Ca2SI2 (R-3m) / r2SCAN shifted to the HSE06 gap + spin-orbit coupling / static refractive index n(0) 2.03 / electronic dielectric constant 4.12 / n at 589 nm 2.10 / long-wavelength Δn 0.002 / Δn(589 nm) 0.002 / reciprocal dispersive power 21
Pd4SnTe (Cmcm) / DFT (r2SCAN) / density of states at the Fermi level with spin-orbit coupling 0.32 per eV per atom